Simulation summary

crystal & symmetry & case & method & average volume per atom [A^3/atom] \\
\hline
calcium diiodide & #166 & - & rVV10 & 40 \\
Pt2Mo-type MoNi2 & Immm & -4.5% biaxial strain in the (001) plane & HSE06 & 11 \\